| Compound | Space group | Case | Method | Result | experiment |
|---|---|---|---|---|---|
| NbO2Cl | P21/m | - | r2SCAN+rVV10 | density 3.65 g/cm³; energy above competing phases 16 meV/atom; cohesive energy 5.96 eV/atom | - |
| K-Li-Y-Bi compound K2LiYBi2 | Ibam | - | r2SCAN+rVV10 | density 4.54 g/cm³; energy above competing phases 23 meV/atom; cohesive energy 2.89 eV/atom | - |
| tantalum telluride TaTe2 | Pmma | treated as non-magnetic | r2SCAN+rVV10 | density 8.92 g/cm³; states at Fermi level 0.688 per eV per atom | TaTe2 (phase not stated): density = 9.4 g/cm³ (monoclinic) |
| VBrOF6 | P-1 | - | r2SCAN+D4 | density 3.23 g/cm³; energy above competing phases 89 meV/atom | - |
| BeCO3 | Ama2 | - | r2SCAN | density 2.25 g/cm³; energy above competing phases -46 meV/atom; cohesive energy 6.04 eV/atom | - |
| cesium titanium chloride CsTiCl3 | Imm2 | - | r2SCAN | density 3.37 g/cm³; cohesive energy 3.91 eV/atom | - |
| Lu-Fe compound Lu2Fe17 | R-3m | - | r2SCAN | density 8.44 g/cm³; energy above competing phases 29 meV/atom; cohesive energy 4.64 eV/atom; states at Fermi level 0.46 per eV per atom | Lu2Fe17 (Th2Ni17 type, P63/mmc): density = 8.536 g/cm³ (X-ray density) |
| zirconium silver antimonide Zr5AgSb3 | P63/mcm | - | r2SCAN | density 7.99 g/cm³; energy above competing phases -23 meV/atom; cohesive energy 5.04 eV/atom; states at Fermi level 0.49 per eV per atom | - |
| cesium iron arsenide CsFe2As2 | I4/mmm | - | r2SCAN | density 5.39 g/cm³; cohesive energy 3.56 eV/atom | - |
| calcium iron oxide Ca2FeO4 | Cmce | - | r2SCAN | density 4.05 g/cm³; energy above competing phases -6 meV/atom; cohesive energy 5.44 eV/atom; states at Fermi level 0.12 per eV per atom | - |
| Cs2Pt | P63/mmc | no spin | PBE | density 6.33 g/cm³; cohesive energy 2.31 eV/atom | - |
| Sc2Zr2NS3 | R3m | - | r2SCAN | density 4.91 g/cm³; energy above competing phases 67 meV/atom; cohesive energy 6.09 eV/atom; states at Fermi level 0.57 per eV per atom | - |
| silver manganese telluride AgMnTe2 | I-42d | - | r2SCAN | density 5.63 g/cm³; energy above competing phases 64 meV/atom; cohesive energy 2.93 eV/atom; states at Fermi level 0.43 per eV per atom | - |
| LiCrTiO4 | Imma | - | r2SCAN+U | density 3.94 g/cm³ | - |
| sodium barium tin arsenide NaBa2Sn2As4 | C2/m | - | r2SCAN | density 4.93 g/cm³; cohesive energy 3.28 eV/atom; states at Fermi level 0.313 per eV per atom | - |
| vysotskite (PdS) | P42/m | - | PBE | density 6.51 g/cm³; energy above competing phases -103 meV/atom; cohesive energy 3.77 eV/atom; states at Fermi level 0.02 per eV per atom | density = 6.6 g/cm³ (298 K), cohesive energy = 3.8 eV per atom |